First-principles data

YHfP2 in R-3m by r2SCAN → enthalpy of formation -1.64 eV per atom
tetragonal FeNbHf$_{2}$ in P4/mmm, #123 by r2SCAN → calculated band-gap energy 0.00 eV
orthorhombic Li$_{4}$MnB$_{2}$O$_{6}$ in Pnnm, #58 by r2SCAN+U → electron density-of-states effective mass 0.63 m_e, conduction-band effective DOS at 300 K 1.3e+19 cm⁻³, CB1–CB2 separation within the CBM spin channel 0.49 eV, m$_{h}$* 3.1 m_e, density of states effective mass of holes 7.7 m_e, effective density of states for holes at T = 300 K 5.4e+20 cm⁻³
trigonal TaZrBiO$_{6}$ in P$\bar{3}$1c, #163 by r2SCAN → Pugh's ratio B/G 2.16, longitudinal sound velocity 5.56 km/s, S-wave velocity V$_{S}$ 2.98 km/s, mean acoustic wave velocity 3.32 km/s, Debye temp. 412 K, minimum phonon thermal conductivity 1.1 W/mK
PtAuZn2 in I4/mmm by r2SCAN → DOS(E$_{F}$) 0.33 per eV per atom
tetragonal Pt$_{2}$Ti$_{2}$Ca in I4/mmm, #139 by r2SCAN → reflectivity at 450 nm 42 %, reflectivity at 550 nm 47 %, reflectivity at 633 nm 46 %, reflectivity at 650 nm 46 %
orthorhombic ordered La$_{2}$In$_{0.75}$Ga$_{0.25}$ in Cmc2$_{1}$, #36 by r2SCAN → mean atomic volume 32.2 Å³/atom
orthorhombic ZrHf$_{2}$CaN$_{4}$ in Imma, #74 by r2SCAN → mean Bader effective charge Q$_{B}$ of Ca 1.36 e, mean Bader effective charge Q$_{B}$ of Hf 2.21 e, mean Bader effective charge Q$_{B}$ of Zr 1.99 e, mean Bader effective charge Q$_{B}$ of N -1.94 e